Simulation summary

| Compound | System | Functional | Remark | E_t − E_V (0/-2, m-HfO2) [eV] |
|---|---|---|---|---|
| O vacancy with Mg in place of Hf beside it near the interface of monoclinic HfO2(001) on amorphous SiO2 | 0.2 Å into the monoclinic HfO2 from interface 1 | HSE06 | one site in one model; a nearby site is lower; a lower state of another sort isn't counted; this method missed its lab check | 4.02 |